α-Al2O3 (No. 167), pair made of Ga substituting for Al and a native O interstitial, charge +1, spin 1/2, about C1 symmetry, nucleus: O with 3 Al at 1.87 to 2.01 Å and 1 Ga at 2.06 Å, 3.39 Å from the atom with the most spin / r2SCAN on HSE06 geometries / ¹⁷O NQCC 2.41 MHz / spin density integrated over the atom's Voronoi cell 0.037 electrons
m-HfO2, pair made of C substituting for O and Sr substituting for Hf, charge -1, spin 1/2, on the O site with 3 Hf at a mean 2.08 Å, about C1 symmetry, nucleus: O with 3 Hf at 2.04 to 2.15 Å, 2.71 Å from the atom with the most spin / PBEsol on HSE06 geometries (remark: the sign means little, as η is near 1) / ¹⁷O NQCC 0.51 MHz
ordered Hf0.5Zr0.5O2 (No. 7), pair made of La substituting for Zr and Sr substituting for Hf, polar orthorhombic phase, Hf and Zr in alternate (001) planes, charge 0, spin 1/2, about C1 symmetry, nucleus: O with 2 Zr at 2.06 to 2.13 Å and 1 Hf at 2.15 Å, 2.75 Å from the atom with the most spin / r2SCAN on HSE06 geometries (remark: the defect's images may have set the spin's place) / ¹⁷O NQCC 0.98 MHz / spin density integrated over the atom's Voronoi cell 0.034 electrons
MgO (Fm-3m), Ga on Mg's site next to a vacancy of Mg, charge +2, spin 3/2, about C2v symmetry, nucleus: O with 5 Mg at 2.09 to 2.20 Å, 2.97 Å from the atom with the most spin, mean of 2 alike / r2SCAN on HSE06 geometries / ¹⁷O NQCC -7.46 MHz / spin density integrated over the atom's Voronoi cell 0.473 electrons
low quartz (SiO2), pair made of Ge substituting for Si and S substituting for O, charge -1, spin 1/2, about C1 symmetry, nucleus: O with 1 Si at 1.59 Å and 1 Ge at 1.84 Å, 1.84 Å from the atom with the most spin / r2SCAN on HSE06 geometries (remark: a lower, rearranged state exists) / ¹⁷O NQCC -4.30 MHz / spin density integrated over the atom's Voronoi cell 0.154 electrons